First-principles data

When the recoil ejection of Mo from the surface of initially clean Mo(110) with 10.7 H atoms added per nm² (kick along the outward normal to the Mo atom, which has 10 Mo-Mo and 3 Mo-H bonds to the surface and lies 1.06 Å below the highest atom, 0.84 nm² cell at 0 K) is calculated with DFT-r2SCAN, the average Mo–Mo bond distance to the substrate before the kick is 2.88 Å, the pre-kick mean Mo-H bond length to the surface is 1.96 Å, the Bader charge on the kicked Mo atom before the kick is 0.35 e, the pre-recoil average Bader net charge of the hydrogen atoms bonded to it is -0.42 e and the pre-recoil average Bader net charge of the molybdenum atoms bonded to it is 0.16 e.